First-principles data

When VCuSe2 (P63mc) is calculated with HISS (remark: doubtful: the run may have ended in a false, metastable or unconverged electronic or spin state), the calculated smallest valence-to-conduction band gap at the same k-point is 0.569 eV and the direction-averaged hole mass m_h (harmonic mean) is 0.490 m0.
When MgSbTe2Br (C2/m) is calculated with r2SCAN0, the calculated smallest valence-to-conduction band gap at the same k-point is 2.689 eV.
When Ga2AlP3 (I-4m2) is calculated with GLLB-SC, the calculated smallest valence-to-conduction band gap at the same k-point is 2.850 eV.
We ran DD-r2SCANH on Ti2PtNiGe2 (R3m) (under uniaxial strain of +1% in the [0001] direction) and found that its calculated smallest valence-to-conduction band gap at the same k-point is 1.553 eV.
We ran r2SCAN+D3(BJ) on iodine(III) fluoride (Cmc21) (remark: doubtful) and found that its calculated smallest valence-to-conduction band gap at the same k-point is 1.998 eV.
When KTlBa2Br6 (R3) is calculated with SOGGA11-X, the calculated smallest valence-to-conduction band gap at the same k-point is 6.554 eV.
We ran M11-L on Na2H2ClF3 (Pm) ((001) biaxial strain, ε = +4.5%) and found that its calculated smallest valence-to-conduction band gap at the same k-point is 3.982 eV.
We ran GAM on cubic distrontium silicide (Fm-3m) (+1.6% (001) biaxial strain, out-of-plane dimension fixed) and found that its calculated smallest valence-to-conduction band gap at the same k-point is 0.286 eV.